First-principles data

compound & functional & remark & result \\
\hline
AlAs1−xSbx (x = 0.875)/InAs interface on InAs(001) & HSE06 with spin–orbit coupling & - & electron barrier from the first layer into the second -1.355 eV; hole barrier from the first layer into the second 0.158 eV; calculated first layer's gap 1.497 eV; calculated second layer's gap 0.300 eV \\
BaxPb1−xHfO3 (x = 0.5)/SrSnO3 interface on SrSnO3(001) & a dielectric-dependent hybrid with spin–orbit coupling & this method failed a lab check: barrier for electrons & electron barrier from the first layer into the second -0.781 eV \\
GaAs1−xSbx (x = 0.5)/AlAs1−xSbx (x = 0.5) interface on InP(001) & HSE06 with spin–orbit coupling & - & electron barrier from the first layer into the second 0.379 eV; hole barrier from the first layer into the second 0.446 eV; calculated first layer's gap 0.741 eV; calculated second layer's gap 1.566 eV \\
AlAs1−xPx (x = 0.1875)/InxAl1−xP (x = 0.125) interface on GaAs(110) & HSE06 with spin–orbit coupling & - & electron barrier from the first layer into the second -0.119 eV; hole barrier from the first layer into the second 0.222 eV; calculated first layer's gap 1.986 eV; calculated second layer's gap 2.090 eV \\
β-Al0.5In0.25Ga1.25O3/β-(AlxGa1−x)2O3 (x = 0.25) interface on β-Ga2O3(−201) & a dielectric-dependent hybrid with spin–orbit coupling & - & electron barrier from the first layer into the second 0.061 eV; calculated first layer's gap 5.183 eV; calculated second layer's gap 5.409 eV \\
Al0.125Ga0.875As0.3125Sb0.6875/In0.5Al0.3125Ga0.1875As0.875Sb0.125 interface on InP(110) & HSE06 with spin–orbit coupling & - & electron barrier from the first layer into the second -0.399 eV; hole barrier from the first layer into the second 0.519 eV; calculated first layer's gap 0.806 eV; calculated second layer's gap 0.926 eV \\
In0.1875Ga0.8125As0.8125Sb0.1875/GaAs1−xSbx (x = 0.4375) interface on InP(001) & HSE06 with spin–orbit coupling & - & electron barrier from the first layer into the second 0.266 eV; hole barrier from the first layer into the second -0.151 eV; calculated first layer's gap 0.575 eV; calculated second layer's gap 0.690 eV \\
PbHfxTi1−xO3 (x = 0.75)/LaxBi1−xScO3 (x = 0.5) interface on PbHf0.75Ti0.25O3(001) & a dielectric-dependent hybrid with spin–orbit coupling & this method failed a lab check: barrier for electrons & electron barrier from the first layer into the second 0.394 eV \\
InxAl1−xAs (x = 0.875)/AlAs1−xSbx (x = 0.625) interface on AlAs0.375Sb0.625(001) & HSE06 with spin–orbit coupling & - & electron barrier from the first layer into the second 0.974 eV; hole barrier from the first layer into the second -0.067 eV; calculated first layer's gap 0.582 eV; calculated second layer's gap 1.489 eV \\
GaAs/In0.4375Ga0.5625As0.75P0.25 interface on GaAs(001) & HSE06 with spin–orbit coupling & - & electron barrier from the first layer into the second -0.207 eV; hole barrier from the first layer into the second -0.041 eV; calculated first layer's gap 1.304 eV; calculated second layer's gap 1.056 eV \\
β-Al1.25Ga0.75O3/β-Al1.5In0.25Ga0.25O3 on β-Al1.5In0.25Ga0.25O3(−201) & a dielectric-dependent hybrid with spin–orbit coupling & - & electron barrier from the first layer into the second -0.051 eV; calculated first layer's gap 6.565 eV; calculated second layer's gap 6.357 eV \\
AlxGa1−xSb (x = 0.625)/InAs interface on InAs(001) & HSE06 with spin–orbit coupling & - & electron barrier from the first layer into the second -1.374 eV; hole barrier from the first layer into the second 0.392 eV; calculated first layer's gap 1.282 eV; calculated second layer's gap 0.300 eV \\